First-principles data

| crystal | space group | system | theory | remark | result |
|---|---|---|---|---|---|
| La3B2N4 | Immm, No. 71 | crystal structure from r²SCAN, cell edges a, b, c in order of increasing length | LAK + Boltzmann transport with a constant relaxation time | the same calculation in r2SCAN missed its lab check on Hall coefficients for a constant mean free path; a component's sign depends on the scattering that is assumed; so anisotropic that a polycrystal's value can lie far from the mean | ordinary Hall coefficient for B ∥ a and ω_cτ ≪ 1 at 295 K (R_H < 0 for electrons) -17.1 ×10⁻¹⁰ m³/C; initial slope dρ_H/dB of the ordinary Hall resistivity for B ∥ b at 295 K (negative if electron-like) 7.96 ×10⁻¹⁰ m³/C; ordinary part of the weak-field Hall coefficient at 295 K for H//c (R_H < 0 if electron-like) -1.85 ×10⁻¹⁰ m³/C; ordinary Hall coefficient R_0 in the weak-field limit at 295 K, averaged over directions (negative for electron-like carriers) -3.66 ×10⁻¹⁰ m³/C |
| metathesis reaction MoOCl4 + SiH2I2 → MoOCl3I + SiH2ClI in the gas phase | - | - | transition-state theory with Eckart tunneling on ωB97M-V//ωB97X-D3(BJ) | not checked against measurements | decadic logarithm of the reaction rate constant in cm³ per molecule per second at 100 °C in the high-pressure limit -25.7; decadic logarithm of the reaction rate constant in cm³ per molecule per second at 200 °C in the high-pressure limit -23.5; decadic logarithm of the reaction rate constant in cm³ per molecule per second at 300 °C in the high-pressure limit -22.1; decadic logarithm of the reaction rate constant in cm³ per molecule per second at 400 °C in the high-pressure limit -21.0 |
| amorphous SiO2 surface at a coverage of 4.1 Si-CH3 groups per nm² | - | reacted butanal (turned into C5H11O (with CH3 from the slab, on Si)), coverage 0.69 × 10¹⁴ cm⁻² | r²SCAN on r²SCAN+rVV10 geometries | one small patch, and a learned potential made the glass; other products may be lower | change in vacuum level on adsorption (after minus before) 0.15 eV |
| (0001) face of beta-Si3N4 carrying 6.0 NH2 sites and 6.0 NH sites per nm² | - | band of the skeletal bend at C bonded to three C and Hf (mixed with the C-C stretch of CH3 bonded to C; skeletal bend at CH bonded to two C and Hf; the higher in wavenumber of 2 such; 4 modes per cell) at the reacting site after the step N-H* + Hf(MeCp)2Me(OMe) → N-Hf(MeCp)2(OMe)* + CH4, slab model with a cell area of 1.5 nm² | r²SCAN+rVV10 | such values missed their lab check in r2SCAN+rVV10; the product may have lower forms; less sure, as it couples to atoms that were held | harmonic vibrational frequency of the band's lowest mode 630 cm⁻¹; ν̃_harm of the band's highest-wavenumber component 647 cm⁻¹ |
| SrTiO3 (amorphous) | - | reaction Sr-O + H2O → Sr-OH + H-O of one molecule with one Sr-O bond, at a representative 2.59 Å Sr–O bond, with the attacked Sr coordinated by 7 O, and the leaving O by 1 Ti and 3 Sr at 89°, 97° and 110° to that bond | PBE0-D3(BJ) on r²SCAN+rVV10 geometries | not checked against measurements; a learned potential made the glass; other bonds change too; the search is unsure in glasses with a metal | energy of the molecular precursor state relative to the gas-phase molecule plus the empty glass -0.19 eV |
| surface-hydroxylated (0001) α-Al2O3 (areal density of bridging OH = 15.3 nm⁻²) | - | O atom (in CH3O3S; bonded to S; accepting 2 H bonds from O; one of 2 alike) of the adsorbed product of the step OH* + MeSO3H → O3SMe* + H2O, coverage 0.73 × 10¹⁴ cm⁻² | HSE06 ΔSCF on r²SCAN+rVV10 geometries | not checked against measurements; the product may have lower forms | O 1s BE shift (ref. S-bonded O in MeSO3H gas) -2.18 eV |
| layered hexagonal (held flat) Al0.67Sc0.33N with Ga on 8.33% of the cation sites | - | clamped to the wurtzite phase's (0001) plane at +2% biaxial strain, one quasi-random Al28Sc16Ga4N48 cell | GGA-PBEsol | not checked against measurements | energy relative to the wz film 96.4 meV per formula unit |
| reaction H2* + Cl* → HCl* + H* on Al-terminated θ-CuAl2(001) | - | - | r²SCAN+rVV10//rev-vdW-DF2 | the same calculation in rev-vdW-DF2 missed its lab check; the top lies below the separated reactants or products | transition-state energy relative to the separately adsorbed reactants 1.33 eV |
| aluminum-doped tetragonal Hf0.5Zr0.5O2 (space group P42/nmc) with Al on 6.25% of its cation sites and compensating vacancies on 1.56% of its O sites | - | polar-phase (001) in-plane lattice, ε_∥ = 0%, this phase in its lowest-energy epitaxial orientation, single quasirandom Hf15Zr15Al2O63 supercell | r²SCAN+rVV10 | not checked against measurements; the tetragonal cell is distorted, and is tetragonal only on average; the atoms moved further after the cell was relaxed, which leaves some stress | calculated energy band gap (counting any defect levels) 4.51 eV |
| clean NiAl(110) | - | MoO2Cl2 adsorbed, 0.92 nm² periodic slab model | rev-vdW-DF2//r²SCAN+rVV10 | not checked against measurements; a structure isn't fully relaxed | E_ads of the molecule (negative = bound) -2.38 eV |
| gaseous RuH(SiH3)(CH3)Cp(CO) | - | - | ωB97X-D3(BJ) | - | permanent dipole moment 3.50 D |
| an O vacancy near the interface of amorphous HfO2 on amorphous In3GaZn2O8 | - | 1.1 Å into the amorphous HfO2 from interface 1, at a site bonded to 2 Hf + 1 Zn | HISS | one site in one model; shallow levels aren't counted; a lower structure may be missing | q for E_VBM ≤ E_F ≤ E_CBM in a-In3GaZn2O8 2 e |
| Y-substituted polar orthorhombic ZrO2 with Y on 6.25% of cation sites, having compensating vacancies on 1.56% and uncompensated vacancies on 3.12% of its O sites | - | zero external stress, one Zr30Y2O61 SQS supercell, one domain, index 1 for the long axis and 3 for the polar axis, pointing along P relative to fluorite | GGA-PBEsol | not checked against measurements | stress-form piezoelectric constant (e33) -1.59 C/m2; stress-form piezoelectric constant (e31) -0.88 C/m2; stress-form piezoelectric constant (e32) -1.43 C/m2; stress-form piezoelectric constant (e15) -0.11 C/m2; stress-form piezoelectric constant (e24) 0.76 C/m2 |
| gaseous IrMe(CO)2⁺ | - | doublet, cation of: dicarbonyl(methyl)iridium | ωB97X-D3(BJ) | - | Hirshfeld charge on Ir 0.44 e; total Hirshfeld charge of the methyl group 0.09 e; Hirshfeld charge q(CO) of each carbonyl ligand 0.23 e; Hirshfeld spin density on Ir 0.98; methyl Hirshfeld spin population 0.00; sum of the C and O Hirshfeld spin populations in each carbonyl ligand 0.01 |
| gaseous WF2 | - | name: tungsten difluoride | ωB97X-D3(BJ) | a ground state's spin is unsure | W–F distance (center to ligand) 1.829 angstrom; F-W-F bond angle 180 degrees |
| gas-phase reaction MoOF4 + Si(NH2)(OSiH3)3 → Mo(OSi(OSiH3)3)(NH2)F4 | - | second reactant: a molecular model of an amino group on oxide; surface modeled: silicon oxynitride | ωB97X-D3(BJ) | - | entropy of activation at 298 K with respect to the free reactants (singlet channel, 1 bar standard state) -209.3 J/(mol K); ZPE contribution to ΔH‡ relative to the separated reactants on the singlet surface 5.5 kJ/mol |
| amorphous InGaZnO4 surface bearing 6.9 OH per square nanometre | - | etch step HBr(g) → Br (held as an anion, near the surface but with no covalent bond to it) + H (on 1 O) (HBr splitting its H-Br bond, starting over Ga and O), in-plane supercell area: 1.16 nm2 | r²SCAN+rVV10 | one patch of a glass that a learned potential made; the surface is metastable, as it has a lower form | zero-point vibrational energy correction to the reaction energy, separated reactants to product 0.15 eV |
| amorphous ZrO2 on amorphous Al2O3 | - | Zr atom (bonded to 7 O at 2.01 to 2.72 Å; 3.9 Å from the defect's centre; 1.6 Å into the amorphous ZrO2 from the interface) at interstitial H (charge +1; 1.6 Å into the amorphous Al2O3 from the interface) in a stack | r²SCAN ΔSCF on HSE06 geometries | atoms' shifts narrowly missed their lab check; one small model of the interface | Zr 3d binding energy shift with respect to the same atom without the defect 0.30 eV |
| Be-Ti co-doped wurtzite GaN with 12.5% Be and 12.5% Ti on the cation sites | - | σ = 0, single SQS configuration, Ga36Be6Ti6N48 | r²SCAN+rVV10 | - | CN_eff(Ga) 4.0; mean interatomic distance from Ga to its bonded neighbors 1.941 angstrom; CN_eff(Ti) 3.9; mean interatomic distance from Ti to its bonded neighbors 1.919 angstrom; CN_eff(Be) 3.9; mean interatomic distance from Be to its bonded neighbors 1.811 angstrom |
| amorphous In-Ga-Zn oxide (In:Ga:Zn = 1:1:4) | - | Zn atom (neighbours O at 1.91, 1.94, 1.97 and 2.08 Å; nearest metal Zn at 2.92 Å; 3.63 Å from the defect) at interstitial H (charge 0; as H on metal; nearest metals Zn at 1.8 Å, Zn at 1.9 Å, Zn at 2.9 Å, Zn at 2.9 Å and Ga at 3.2 Å) | r²SCAN | a learned potential made the glass; this form is never the stable one in HSE06 | s-orbital spin population in the atom's PAW sphere -0.001 electrons; spin-up minus spin-down p occupancy of the atom's PAW sphere 0.001 electrons; net spin of d character in the atom's projector augmented-wave sphere 0.009 electrons |
| Si(100)-(2×1), with one H on each dimer atom | - | etch step (*Si)SiH3 + *Si-H → *Si-*Si + SiH4(g), where the two that stay were already bonded before the step (SiH4 leaving, with a neighbour's H; once the site has reacted with 2 H2), 1.18 nm² cell | transition-state theory on r²SCAN+rVV10 | this method missed its lab check on barriers; a lower path may exist | log10 of the rate constant for crossing the barrier (in s⁻¹) at 25 °C -19.9; log10 of the rate constant for crossing the barrier (in s⁻¹) at 250 °C -5.6; log10 of the rate constant for crossing the barrier (in s⁻¹) at 600 °C 2.0 |
| amorphous In-Ga-Zn oxide (In:Ga:Zn = 1:1:2) | - | O atom (bonded to 1 Ga and 2 Zn; 2.87 Å from the defect) at interstitial H (charge +1; as a hydroxyl; nearest metals Zn at 2.2 Å, Zn at 2.5 Å, Zn at 2.5 Å, In at 2.7 Å and Zn at 3.1 Å) | HSE06 on r²SCAN geometries | such values missed their lab check; a learned potential made the glass | ¹⁷O quadrupole coupling constant (C_Q) 6.51 MHz |
| the reaction SiH2OCH(CH2N(CH3)2)(CH3)* → SiHOCH(CH2N(CH3)2)(CH3)* + H* on Ni/Si-terminated NiSi(111) | - | - | r²SCAN+rVV10//rev-vdW-DF2 | the same calculation in rev-vdW-DF2 missed its lab check; the barrier may be too low, as DFT didn't follow the whole path | E_TS − E_IS, with the adsorbed reactant as initial state 0.22 eV |
| reaction SnCl2(NH2)2(g) + e⁻ → SnCl(NH2)2⁺(g) + Cl⁻(g) + e⁻ | - | - | ωB97M-V//ωB97X-D3(BJ) | not checked against measurements | reaction threshold energy from thermochemistry at 0 K 7.48 eV |